Simulation summary

Crystal; Symmetry; Case; Functional; Remark; Result
tantalum mononitride; P6̄m2; Brᵢ migration, parallel to [001], the direction of highest diffusivity, in 1 bar HBr + 1 bar H₂, treated as a dilute solid solution with no compound phases, at equilibrium Br replaces one N and pushes it off its site; r2SCAN+rVV10 + harmonic transition-state theory on rescaled r2SCAN geometries and vibrations; "not checked against measurements; the small cell strains the interstitial, raising its energy; the small cell strains the saddle, raising its energy; a lower path may have been missed; reaching this path from the most stable site may cost more"; "base-10 logarithm of the permeability in atoms per meter per second at 100 °C -221.9; base-10 logarithm of the permeability in atoms per meter per second at 400 °C -115.6; base-10 logarithm of the permeability in atoms per meter per second at 800 °C -66.3"
aqueous cleavage of the Si-C bond of SiH-CH2 at a corner of the cage Si4(CH2)6, whose other corners bear H (a cluster model of SiC) by acid hydrolysis with H3O⁺; -; 1 M etchant, +3 explicit H2O, dissociative route; PBE0-D3(BJ)/SMD//B3LYP-D4; "this method missed its lab check; in ωB97M-V/SMD it lies below a neighboring minimum, so is no barrier from that side; probably too high, as the hydronium must stay beside the bond"; Gibbs energy of the second transition state relative to the separated reactants (Si-C breaks, 25 °C) 165.6 kJ/mol
aqueous Si(OH)₂F-OSiH₃ + H₃PO₄ reaction (Si–O cleavage, SiO₂ cluster model); -; microsolvated with 1 extra H2O, 1 mol·L⁻¹ etchant, associative (via adduct); LC-ωPBE-D3(BJ)/SMD//B3LYP-D4; this method missed its lab check; "Gibbs energy of activation at 25 °C taken as the largest increase from the reactants or any preceding minimum 53.9 kJ/mol; log10 of the per-bond transition state theory rate in s⁻¹ at 25 °C in 1 M etchant 3.4"
fourth transition state in the aqueous cleavage of the Ge-Ge bond of Ge(OH)2F-GeH3 (a cluster model of germanium) by HF2⁻; -; "3 further explicit waters, etchant at 1 mol/L, associative path; at this point: H transfer"; B3LYP-D4/C-PCM; -; "Ge–Ge distance to the leaving group 4.322 Å; imaginary frequency (absolute value) 712 cm-1"
indium(III) nitride; P6₃mc; wurtzite, uniaxial tension along [21̄1̄0], all other stress components relaxed; DFT (r2SCAN); -; "transverse strain along [0001] at 1% tensile strain -0.2 %; transverse strain along [0001] at 2.5% tensile strain -0.6 %; transverse strain along [0001] at 5% tensile strain -1.3 %; transverse strain along [0001] at 7.5% tensile strain -2.0 %; transverse strain along [0001] at 10% tensile strain -2.7 %; transverse strain along [0001] at 12.5% tensile strain -3.5 %"
elemental silver; Fm3̄m; beryllium impurity atoms dissolved; PBEsol on r2SCAN geometries; the same calculation in r2SCAN missed its lab check on differences between solutes; activation energy for vacancy-mediated diffusion at equilibrium, referenced to the most stable site 1.39 eV
aqueous conversion of [Cd(C2H7NO)2(H2O)2]²⁺ (distorted octahedral, singlet, ligand bound by 2 alcohol OH and 2 amine N, protonated at coordinated alcohol O ×2) to [Cd(C2H7NO)2(H2O)3]²⁺ (octahedral, singlet, ligand bound by 1 alcohol OH and 2 amine N, protonated at alcohol O and coordinated alcohol O); -; "balanced by liquid water; ligand, in any protonation state: ethanolamine"; r2SCAN-D4/SMD//B3LYP-D4 with no outer waters; not checked against measurements; ΔG°(25 °C) 10.2 kJ/mol
indium(III) phosphide; -; N incorporated on the P sublattice neighboring O incorporated on the P sublattice, charge +1, Cs symmetry, atom: the defect's O, with 3 In as neighbours; DFT (r2SCAN); the structure may be metastable in r2SCAN; "single-atom spring constant k_max along the stiffest direction with all other atoms clamped 8.52 eV/Å²; on-site IFC (intermediate axis, other atoms fixed) 8.47 eV/Å²; smallest eigenvalue of the on-site force-constant matrix with all other atoms held fixed 2.75 eV/Å²"